First-principles data

wurtzite GaN containing 4.17 at.% scandium relative to total cations (stress-free, one quasi-random Ga46Sc2N48 cell) was studied in HSE06 on r2SCAN+rVV10 geometries (remark: this method missed its lab check), where its calculated bandgap energy (counting any defect levels) equals 3.36 eV. Within r²SCAN, layered hexagonal phase of Al0.67Sc0.33N with germanium on 6.25% of the cation sites and a compensating cation-vacancy concentration of 2.08% of those sites, constrained to stay flat (stress-free, one quasi-random Al28Sc16Ge3N48 cell) (remark: the same calculation in HSE06 missed its lab check) is found to have a calculated bandgap energy (counting any defect levels) of 2.34 eV. KTaO3 perovskite ((001) film at -3% biaxial strain, space group P4mm) was studied in DD-PBE0 on r2SCAN+rVV10 geometries (remark: not checked against measurements; functionals give different space groups), where its calculated bandgap energy equals 4.17 eV. B-doped layered hexagonal AlN (8.33% of cation sites, layers held flat) (clamped to the wurtzite phase's (0001) plane at -1% biaxial strain, one quasi-random Al44B4N48 cell) was studied in HSE06 on r2SCAN+rVV10 geometries (remark: this method missed its lab check), where its calculated bandgap energy (counting any defect levels) equals 5.03 eV. Within HSE06 on r2SCAN+rVV10 geometries, Lu-doped layered hexagonal GaN (8.33% of cation sites, layers held flat) (clamped to the wurtzite phase's (0001) plane at -2% biaxial strain, one quasi-random Ga44Lu4N48 cell) (remark: this method missed its lab check) is found to have a calculated bandgap energy (counting any defect levels) of 2.98 eV. Within LDA, ZB Al0.75Sc0.25N containing 2.08% lutetium (cation basis) (stress-free, one quasi-random Al35Sc12LuN48 cell) (remark: the same calculation in HSE06 missed its lab check) is found to have a calculated bandgap energy (counting any defect levels) of 2.83 eV. Within r²SCAN, wurtzite AlN with Y on 33.3% of the cation sites ((0001) film at +2% biaxial strain, one quasi-random Al32Y16N48 cell) (remark: the same calculation in HSE06 missed its lab check) is found to have a calculated bandgap energy (counting any defect levels) of 3.03 eV. Within HSE06 on r2SCAN+rVV10 geometries, a (111)-stacked superlattice of perovskite-structured SrTiO3 and SrSnO3 (2 and 2 cation planes in turn, stress-free, space group Pc) (remark: not checked against measurements) is found to have a calculated bandgap energy of 4.35 eV. La-substituted m-phase Hf0.5Zr0.5O2 (P21/c) with a La cation fraction of 6.25% and a compensating O-vacancy fraction of 1.56% (stress-free, one quasi-random Hf15Zr15La2O63 cell) was studied in r2SCAN+rVV10 (remark: not checked against measurements), where its calculated bandgap energy (counting any defect levels) equals 3.98 eV. wurtzite AlN with As on 4.17% of the anion sites (stress-free, Al48N46As2 cell) was studied in PBEsol (remark: the same calculation in HSE06 missed its lab check), where its calculated bandgap energy (counting any defect levels) equals 3.06 eV. Within HSE06 on r2SCAN+rVV10 geometries, polar Pca2₁ orthorhombic HfO2 ((111) film at -3% biaxial strain, uniform polarization reversal with the polar and spacer layers swapping roles) is found to have a calculated bandgap energy (at the transition state) of 6.36 eV. wurtzite GaN containing 4.17 at.% boron relative to total cations ((0001) film at +2% biaxial strain, one quasi-random Ga46B2N48 cell) was studied in LDA (remark: the same calculation in HSE06 missed its lab check), where its calculated bandgap energy (counting any defect levels) equals 2.03 eV. Within HSE06 on r2SCAN+rVV10 geometries, zinc and niobium co-doped GaN, hexagonal BN-like polymorph with planarity enforced, 4.17% and 2.08% of cation sites respectively (stress-free, one quasi-random Ga45Zn2NbN48 cell) (remark: this method missed its lab check) is found to have a calculated bandgap energy (counting any defect levels) of 2.67 eV. Within optB88-vdW//rev-vdW-DF2, orthorhombic PtF4 in Fdd2 (remark: has imaginary modes; on a k-mesh that can miss the band edges) is found to have a calculated bandgap energy of 1.32 eV. Within HSE06 on r2SCAN+rVV10 geometries, polar orthorhombic (Pca21) ZrO2 with Sr on 3.12% of the cation sites and compensating vacancies on 1.56% of the O sites ((111) film at +3% biaxial strain, one quasi-random Zr31SrO63 cell) (remark: not checked against measurements) is found to have a calculated bandgap energy (counting any defect levels) of 5.13 eV. polar orthorhombic (Pca21) HfO2 with Sn on 3.12% of the cation sites (stress-free, one quasi-random Hf31SnO64 cell) was studied in HSE06 (remark: not checked against measurements), where its calculated bandgap energy (counting any defect levels) equals 5.64 eV. monoclinic HfO2 (P21/c) alloyed with Al and Ta at 12.5% and 12.5% of the metal sites, respectively (stress-free, one quasi-random Hf24Al4Ta4O64 cell) was studied in HSE06 (remark: not checked against measurements), where its calculated bandgap energy (counting any defect levels) equals 5.13 eV. Within HSE06 on r2SCAN+rVV10 geometries, anatase-type TiO2 with Ti-site co-doping by 1 Be and 2 Ta per 16 formula units (lowest arrangement found, stress-free, space group P1) (remark: not checked against measurements) is found to have a calculated bandgap energy of 3.71 eV. non-polar orthorhombic (Pbcn) Hf0.5Zr0.5O2 with La on 12.5% of the cation sites and F on 6.25% of the anion sites (stress-free, one quasi-random Hf14Zr14La4O60F4 cell) was studied in r2SCAN+rVV10 (remark: not checked against measurements), where its calculated bandgap energy (counting any defect levels) equals 4.78 eV. polar orthorhombic (Pca21) ZrO2 with Nd on 6.25% of the cation sites and compensating vacancies on 1.56% of the O sites ((001) film at +2% biaxial strain, one quasi-random Zr30Nd2O63 cell) was studied in PBEsol (remark: not checked against measurements; 4f levels left out), where its calculated bandgap energy (counting any defect levels) equals 3.31 eV. Within HSE06 on r2SCAN+rVV10 geometries, polar Pca2₁ ZrO2 containing Al on 6.25% of cation sites together with compensating O-site vacancies on 1.56% of O sites ((111) film at +2% biaxial strain, one quasi-random Zr30Al2O63 cell, lowest unconstrained path found for polarization reversal in 32 formula units) (remark: the polar phase is strongly distorted) is found to have a calculated bandgap energy (at the transition state) of 5.02 eV. layered hexagonal (held flat) ZnO with uncompensated vacancies on 2.08% of the O sites (stress-free, Zn48O47 cell) was studied in HSE06 on r2SCAN+rVV10 geometries (remark: this method missed its lab check), where its calculated bandgap energy (counting any defect levels) equals 2.05 eV. polar orthorhombic (Pca21) ZrO2 ((111) film at -2% biaxial strain, uniform polarization reversal through the tetragonal structure) was studied in HSE06 on r2SCAN+rVV10 geometries, where its calculated bandgap energy (at the transition state) equals 5.78 eV. a (111)-stacked superlattice of perovskite-structured SrTiO3 and SrHfO3 (2 and 2 cation planes in turn, stress-free, space group Pc) was studied in HSE06 on r2SCAN+rVV10 geometries (remark: not checked against measurements), where its calculated bandgap energy equals 4.19 eV. 4H hexagonal CaTiO3 (stress-free, space group P31c) was studied in HSE06 on r2SCAN+rVV10 geometries (remark: not checked against measurements; the 4H hexagonal cell's phonons weren't tested), where its calculated bandgap energy equals 4.46 eV. La-doped rutile TiO2 with 2 La replacing Ti and 1 O vacancy per 16 formula units (lowest arrangement found, stress-free, space group P1) was studied in PBEsol (remark: not checked against measurements; the rutile cell is partly reconstructed; the rutile cell can't hold a distortion that may lower it), where its calculated bandgap energy equals 2.20 eV. Within r²SCAN, tetragonal (P42/nmc) HfO2 with V on 12.5% of the cation sites and compensating vacancies on 3.12% of the cation sites (stress-free, one quasi-random Hf27V4O64 cell) (remark: not checked against measurements; the tetragonal cell is distorted, and is tetragonal only on average) is found to have a calculated bandgap energy (counting any defect levels) of 2.34 eV. Within r2SCAN+rVV10, NaCl-type AlN with Sc substituting 8.33% of the cations (stress-free, one quasi-random Al44Sc4N48 cell) (remark: the same calculation in HSE06 missed its lab check) is found to have a calculated bandgap energy (counting any defect levels) of 3.15 eV. Within HSE06 on r2SCAN+rVV10 geometries, polar Pca2₁ HfO2 containing Sm on 12.5% of cation sites together with compensating O-site vacancies on 3.12% of O sites (stress-free, one quasi-random Hf28Sm4O62 cell) (remark: not checked against measurements; 4f levels left out) is found to have a calculated bandgap energy (counting any defect levels) of 5.35 eV. polar Pca2₁ HfO2 containing Y on 6.25% of cation sites together with compensating O-site vacancies on 1.56% of O sites ((111) film at -1% biaxial strain, one quasi-random Hf30Y2O63 cell) was studied in HSE06 on r2SCAN+rVV10 geometries (remark: not checked against measurements), where its calculated bandgap energy (counting any defect levels) equals 4.91 eV. Within LDA, Al0.75Sc0.25N (wurtzite), Zn content 8.33% and Ti content 8.33% of cation sites (stress-free, one quasi-random Al28Sc12Ti4Zn4N48 cell) (remark: the same calculation in HSE06 missed its lab check) is found to have a calculated bandgap energy (counting any defect levels) of 1.69 eV. Within DD-PBE0 on r2SCAN+rVV10 geometries, anatase-type TiO2 with Ti-site co-doping by 1 Sr and 2 Ta per 8 formula units (lowest arrangement found, stress-free, space group P1) (remark: not checked against measurements) is found to have a calculated bandgap energy of 3.79 eV.